Calculated properties

Calculations on La$_2$ThO$_4$F$_2$ in P-3m1, trigonal with r2SCAN meta-GGA (remark: with a line 93% as strong at 152 cm⁻¹) yield a phonon frequency ω of the strongest Raman-active mode with 120 < ω < 400 cm⁻¹ of 352 cm-1.

With r2SCAN meta-GGA, we obtain for CaGa2Br5Cl in P212121 (window: 120 400) a phonon frequency ω of the strongest Raman-active mode with 120 < ω < 400 cm⁻¹ of 183 cm-1, an absolute Raman efficiency of the dominant line in the 120–400 cm⁻¹ window of 309.1 10⁻⁹ per cm and steradian, a total Raman scattering efficiency in the 120–400 cm⁻¹ range (excluding LO modes) of 649.6 10⁻⁹ per cm and steradian, an integrated intensity of the strongest Raman peak between 120 and 400 cm⁻¹ relative to the whole spectrum of 32 % and a frequency of the highest optical mode at q = 0 neglecting LO–TO splitting of 339 cm-1.

Calculations on Ruddlesden–Popper NaYTiO$_4$ in P-42$_1$m, tetragonal (window: 120 400) with r2SCAN meta-GGA yield a phonon frequency ω of the strongest Raman-active mode with 120 < ω < 400 cm⁻¹ of 312 cm-1, an absolute Raman efficiency of the dominant line in the 120–400 cm⁻¹ window of 172.5 10⁻⁹ per cm and steradian, a total Raman scattering efficiency in the 120–400 cm⁻¹ range (excluding LO modes) of 547.8 10⁻⁹ per cm and steradian, an integrated intensity of the strongest Raman peak between 120 and 400 cm⁻¹ relative to the whole spectrum of 18 % and a frequency of the highest optical mode at q = 0 neglecting LO–TO splitting of 910 cm-1.

With r2SCAN meta-GGA, we obtain for Na5TiNb3O12 in P3 (remark: with a line 86% as strong at 133 cm⁻¹) a phonon frequency ω of the strongest Raman-active mode with 120 < ω < 400 cm⁻¹ of 195 cm-1.